TaW3Se8 in Imm2 | r²SCAN+D3(BJ) | D_calc: 9.050 g cm⁻³ | average distance from each atom to its closest neighbor: 2.538 Å | unit cell dimension a: 3.341 Å | unit-cell edge length b: 25.91 Å | length of lattice vector c: 5.784 Å | avg. NN distance at the Ta site (6 neighbors): 2.566 Å
LiTaSe3 in R3c | MACE-MPA-0 (machine-learned potential) | c11: 58.81 GPa | c12: 29.22 GPa | c13: 25.94 GPa | c33: 73.66 GPa | c44: 2.41 GPa